Simulation summary

- HgTl(110) (Pm-3m, #221), 8.0 Å film: r2SCAN+SOC density of states within about 0.2 eV of the Fermi level 0.553 states/eV per atom
- PtSn3Sr3 (P-1, #2), neutral N_i, 28-atom cell, from the pure elements: HSE06 (remark: doubtful: it includes the strain energy of another functional's geometry) defect formation energy 0.7 eV
- Hf2ZrSiC4 (P3m1), (11-20) surface, 8.7 Å film: HSE06 ionization energy 3.9 eV
- Ga2In2STe5 (Cm, #8): PBEsol volume 31 Å³/atom
- Co (Fm-3m), Hf substituting for Co, 6.25% Hf: r2SCAN lattice constant a 3.574 Å, mean distance from the doped site to its 12 nearest neighbours 2.605 Å, change in volume per atom 5.208 %
- BaO3PtSr (C2/m, #12): HSE06 shortest distance between two atoms 2.013 Å
- Co2GaGe (Fm-3m, #225), neutral V_Ga, 32-atom cell, from the pure elements: LDA (remark: doubtful) defect formation energy 0.8 eV
- Cl6HfLi2, S_Cl in a sheet, 1 in 24: r2SCAN+D3(BJ) net spin moment of the cell 1 μB, largest spin moment on one atom 0.662 μB
- BaPd2Al9 (P6/mmm): PBEsol density of states within about 0.4 eV of the Fermi level 0.360 states/eV per atom
- Co3Si (P63/mmc), Ni substituting for Co, 1 in 18: HISS density of states within about 0.4 eV of the Fermi level 0.359 states/eV per atom
- Al3Ge2Sc3Zn(10-10) (P-62m, #189), 17.6 Å film: r2SCAN surface energy 1.2 J/m2
- F6MoSr (R-3, #148): r2SCAN+rVV10 density of states within about 0.4 eV of the Fermi level 0.460 states/eV per atom, spin polarisation near the Fermi level 100 %, largest spin moment on one atom 1.292 μB
- WCo2Ni (I-4m2), (100) surface, 3.5 Å film: HSE06 (remark: doubtful) work function 4.5 eV
- MoNi8 (I4/mmm), (100) surface, 7.4 Å film: PBEsol surface energy 2.7 J/m2
- chalcopyrite ZnSiAs2 (I-42d): HSE06 calculated widest gap near the Fermi level 1.783 eV, calculated gap between filled and empty levels 1.783 eV; vs measured: band gap = 1.7 eV (chalcopyrite, 300 K, direct)
- Ni3W (Pm-3n, #223): r2SCAN+rVV10 density of states within about 0.4 eV of the Fermi level 0.392 states/eV per atom
- Hg2Se2Te5Zn5 (P1, #1), neutral Hg_i, 28-atom cell: r2SCAN (remark: doubtful: the result may have an error that comes from the set-up or the analysis) largest shift of a host atom 2.634 Å
- Sr3IrN3 (P63/m): HSE06 density of states within about 0.4 eV of the Fermi level 0.413 states/eV per atom
- RuSiZn2 (P63/mmc, #194): PBEsol shear modulus (Hill average) 53.56 GPa, Young's modulus (Hill average) 143.8 GPa, elastic constant C11 248.0 GPa, elastic constant C12 175.4 GPa, elastic constant C13 84.27 GPa, elastic constant C33 212.3 GPa
- ClCsO3 (R3m, #160), Te_Cl, 1 in 7: r2SCAN net spin moment of the cell 1 μB, largest spin moment on one atom 0.204 μB
- Al3MoRu4 (I4/mmm, #139), neutral Ru_Mo, 32-atom cell: r2SCAN mean outward shift of the defect site's first shell of neighbours 0.004 Å, largest shift of a host atom 0.012 Å
- Fe2NiPd3, (100) thin film, about 12 Å thick ({112} on the underlying tetragonal axes), with Co for the outermost Fe: r2SCAN (remark: doubtful: the cell isn't fully relaxed) net moment 1.3 μB/atom
- AgCa6Pd5 (Cmmm, #65): HSE06 (remark: doubtful: it includes the strain energy of another functional's geometry) energy of formation -0.7 eV/atom
- Ge4La2Pd3Ru (P-4m2, #115), neutral V_La, 30-atom cell, from the pure elements: optB88-vdW (remark: doubtful: it includes the strain energy of another functional's geometry) defect formation energy 3.9 eV
- Ga3InSSe3 (Pm, #6): PET-OMat-S+D3(BJ) (machine-learned potential) bulk modulus 30 GPa
- AgCsS3Te(001) (P21/c, #14), 8.2 Å film: LDA ionization energy 5.1 eV
- Mn2Ti3 (P4/mmm, #123), Re_Mn (site 1 of 2), 1 in 16: r2SCAN (remark: doubtful: the cells may be in different spin or electronic states, so their differences needn't come from the stated change) substitution energy -0.7 eV
- KNaAu2Se2 (Amm2), neutral Au-on-K antisite, 24-atom cell, from the pure elements: PBEsol defect formation energy 2.1 eV
- HgP2(100) (Pna21, #33), 9.8 Å film: LDA electron affinity 3.4 eV
- Mg2PtSr(11-20) (R3m, #160), 13.8 Å film: optB88-vdW (remark: doubtful) density of states within about 0.2 eV of the Fermi level 0.521 states/eV per atom
- β-InSe (P63/mmc, #194), Al_Se, 1 in 16: rVV10 substitution energy 2.7 eV
- Ti2In5 (P4/mbm), Ag substituting for In (site 1 of 2), 1 in 20: r2SCAN substitution energy 0.6 eV